CoCrCaC2 (I-4m2, No. 119), ↑↑↓
functional: HSE06 hybrid DFT
density of states within about 0.4 eV of the Fermi level: 0.165 states/eV per atom
spin polarisation near the Fermi level: 2.89 %

CrFe3N4 (Pc)
functional: DFT (PBEsol)
density of states within about 0.4 eV of the Fermi level: 0.786 states/eV per atom
spin polarisation near the Fermi level: -2.42 %
largest spin moment on one atom: 0.784 μB

Cu2MgO3 (Pmmn, No. 59), +3% [100]/[001] shear strain
functional: r2SCAN meta-GGA
density of states within about 0.4 eV of the Fermi level: 0.351 states/eV per atom
energy relative to the unstrained cell: 1.805 meV/atom
shear stress: 1.927 GPa

GaInAg2Pt4 (P4/mmm, No. 123), (001) plane strained biaxially by +2%
functional: DFT (PBEsol)
density of states within about 0.4 eV of the Fermi level: 0.288 states/eV per atom
energy relative to the unstrained cell: 6.088 meV/atom
mean in-plane stress, positive in tension: 3.140 GPa

Co3Ti (R-3m, No. 166)
functional: DFT (PBEsol)
density of states within about 0.4 eV of the Fermi level: 1.295 states/eV per atom
spin polarisation near the Fermi level: -45.79 %
largest spin moment on one atom: 1.032 μB

Sn4Si3 (R3m), -1% biaxial strain in the (0001) plane
functional: r2SCAN meta-GGA
density of states within about 0.4 eV of the Fermi level: 0.113 states/eV per atom
energy relative to the unstrained cell: 2.278 meV/atom
mean in-plane stress, positive in tension: -1.295 GPa

AgRu3Ti8 (P4/mmm, No. 123)
functional: WC
density of states within about 0.4 eV of the Fermi level: 0.909 states/eV per atom

Pb4GeSi7 (P3m1, No. 156), under 8 GPa pressure
functional: DFT (PBEsol)
remark: doubtful: it relaxed to a cell whose proportions differ from the given one's by over 8%
density of states within about 0.4 eV of the Fermi level: 0.420 states/eV per atom

AlIn5N4P2 (P3m1, No. 156), +1% [11-20] uniaxial strain
functional: DFT (PBEsol)
density of states within about 0.4 eV of the Fermi level: 0.101 states/eV per atom
energy relative to the unstrained cell: 0.461 meV/atom
uniaxial stress, positive in tension: 0.934 GPa

Sc3Sb2Te (P63/mmc, No. 194), -1% [1-100] uniaxial strain
functional: r2SCAN meta-GGA
density of states within about 0.4 eV of the Fermi level: 0.418 states/eV per atom
energy relative to the unstrained cell: 0.767 meV/atom
uniaxial stress, positive in tension: -0.883 GPa

Zn3Lu2Si (Fmmm, No. 69)
functional: DFT (PBEsol)
density of states within about 0.4 eV of the Fermi level: 0.479 states/eV per atom

PtNi3Pd8 (P1, No. 1), -0.8% [100] uniaxial strain
functional: HSE06 hybrid DFT
density of states within about 0.4 eV of the Fermi level: 0.396 states/eV per atom
spin polarisation near the Fermi level: -36.95 %
largest spin moment on one atom: 1.467 μB